Simulation summary

Q: What does r²SCAN molecular dynamics give for the recoil ejection of N from the surface of bare β-Si3N4(10-10) (outward normal impulse on an outermost nitrogen atom bound to the surface via 2 silicon neighbors, recoil energy 10.2 eV, one trajectory in a 1.32 nm² simulation cell at 0 K)?
A: The atomic-sphere-projected spin magnetic moment of the nitrogen at 60.62 fs into the trajectory is 1.87 Bohr magnetons.